Calculated properties

When the (110) surface of Y2PdGa in P4/mmm (4.9 Å film) is calculated with HSE06 hybrid DFT (remark: doubtful: it includes the strain energy of another functional's geometry), the surface energy σ is 1.12 J/m². We ran vdW-DF2 on the (0001) surface of Mg2Ga in P63/mmc (14.4 Å thick film) and found that its surface energy σ is 0.43 J/m². When the (110) surface of GaAlAsSb in Pmc21 (14.4 Å thick film) is calculated with HSE06 hybrid DFT, the surface energy σ is 0.51 J/m². We ran DFT (PBEsol) on the (110) surface of Mn2FeAs in F-43m (6.0 Å thick film) (remark: doubtful) and found that its surface energy σ is 2.08 J/m². We ran PET-MAD-S 1.6 (machine-learned potential) on the (110) surface of TaN in I41md (9.2 Å thick film) and found that its surface energy σ is 3.08 J/m². We ran DFT (PBEsol) on the (110) surface of Fe6Co in I4/mmm (5.9 Å film) and found that its surface energy σ is 2.88 J/m². When the (110) surface of Ti4VGa5 in P4/mmm (5.8 Å film) is calculated with DFT (PBEsol), the surface energy σ is 1.69 J/m². We ran r2SCAN meta-GGA on the (110) surface of Ag5Cu in P4/mmm (8.1 Å thick film) and found that its surface energy σ is 1.08 J/m². When the (001) surface of CoI2O6 in P21 (9.3 Å thick film) is calculated with DFT (PBEsol), the surface energy σ is 0.54 J/m². We ran MS0 on the (110) surface of TiVMoPt in F-43m (8.7 Å thick film) (remark: doubtful: it includes the strain energy of another functional's geometry) and found that its surface energy σ is 2.53 J/m². We ran r2SCAN meta-GGA on the (110) surface of Y4IrAg3 in P4/mmm (12.4 Å thick film) and found that its surface energy σ is 1.06 J/m². We ran HSE06 hybrid DFT on the (001) surface of TlPO3 in P21/c (6.0 Å thick film) and found that its surface energy σ is 0.13 J/m². When the (11-20) surface of BaSr2Ca4 in P3m1 (6.0 Å thick film) is calculated with AM05 (remark: doubtful: it includes the strain energy of another functional's geometry), the surface energy σ is 0.63 J/m². We ran MACE-MPA-0 (machine-learned potential) on the (100) surface of GaAlN2 in Pca21 (13.6 Å thick film) and found that its surface energy σ is 1.75 J/m². We ran DFT (PBEsol) on the (110) surface of Ir2InGa in P4/mmm (10.5 Å thick film) and found that its surface energy σ is 1.70 J/m². When the (11-20) surface of Ca2Ni3CuSi2 in P3m1 (7.9 Å thick film) is calculated with PET-OMat-S (machine-learned potential), the surface energy σ is 1.31 J/m². When the (11-20) surface of Ti4GaSn in P-6m2 (6.9 Å film) is calculated with DFT (PBEsol), the surface energy σ is 1.76 J/m². When the (11-20) surface of Nb2Co3Zn2 in R-3m (10.5 Å thick film) is calculated with MACE-MPA-0 (machine-learned potential), the surface energy σ is 1.87 J/m². When the (110) surface of ScAu2Zn in Fm-3m (4.6 Å thick film) is calculated with PET-MAD-S 1.6 (machine-learned potential), the surface energy σ is 1.11 J/m². We ran r2SCAN meta-GGA on the (10-10) surface of HfOsAs in P-62m (16.9 Å thick film) and found that its surface energy σ is 2.05 J/m². We ran r2SCAN meta-GGA on the (100) surface of MnFeAl2 in I-4m2 (3.6 Å thick film) (remark: doubtful: it includes the strain energy of another functional's geometry) and found that its surface energy σ is 2.21 J/m². When the (010) surface of Cu2HgSnS4 in Pmn21 (13.4 Å thick film) is calculated with r2SCAN meta-GGA, the surface energy σ is 0.53 J/m². When the (001) surface of Sr2Pd in Pnma (14.5 Å film) is calculated with DFT-LDA (remark: doubtful: it includes the strain energy of another functional's geometry), the surface energy σ is 0.79 J/m². When the (100) surface of Pd5Sn in C2/m (16.5 Å thick film) is calculated with r2SCAN+SOC (remark: doubtful: it includes the strain energy of another functional's geometry), the surface energy σ is 1.60 J/m². When the (100) surface of CsCo2S2 in I4/mmm (3.7 Å thick film) is calculated with PET-OMat-S (machine-learned potential), the surface energy σ is 0.39 J/m². We ran PET-OMat-S (machine-learned potential) on the (110) surface of MoAs2 in Cmc21 (9.3 Å film) and found that its surface energy σ is 1.34 J/m². When the (11-20) surface of LuAuSi in P-6m2 (8.5 Å thick film) is calculated with r2SCAN meta-GGA, the surface energy σ is 1.55 J/m². When the (101) surface of Hf4NiSn in P4/mcc (4.2 Å thick film) is calculated with vdW-DF3-opt2 (remark: doubtful: it includes the strain energy of another functional's geometry), the surface energy σ is 1.78 J/m². When the (100) surface of KHBr2 in I4/mcm (10.9 Å thick film) is calculated with HSE06 hybrid DFT, the surface energy σ is 0.08 J/m². When the (110) surface of Mg3Au4Zn in P4/mmm (4.6 Å film) is calculated with PET-OMAD-S (machine-learned potential), the surface energy σ is 0.85 J/m². We ran DFT (PBEsol) on the (110) surface of V4MnAl in P4/mmm (4.2 Å thick film) and found that its surface energy σ is 2.53 J/m². When the (110) surface of Mo2IrCo in P4/mmm (7.6 Å thick film) is calculated with MS0 (remark: doubtful: it includes the strain energy of another functional's geometry), the surface energy σ is 3.37 J/m².